With ωB97M-V//ωB97X-D3(BJ), we obtain for gas-phase SnClI fragmenting into SnCl and atomic iodine (remark: not checked against measurements) an energy required to break the bond at T = 0 K of 2.59 eV.

With CCSD(T)//ωB97X-D3(BJ), we obtain for gas-phase MoCl2Br2 fragmenting into MoClBr2 and atomic chlorine (remark: not checked against measurements; some of this molecule's thresholds have a large triples correction) an energy required to break the bond at T = 0 K of 3.38 eV.

With r²SCAN-D4//ωB97X-D3(BJ), we obtain for the dissociation of gaseous InH2(OH) into InH2 and OH (remark: not checked against measurements) an energy required to break the bond at T = 0 K of 3.81 eV.

Calculations on the gas-phase dissociation RhCp(py) → Rh(py) + Cp (py: pyridine) with PBE0-D3(BJ)//ωB97X-D3(BJ) (remark: not checked against measurements) yield an energy required to break the bond at T = 0 K of 3.73 eV.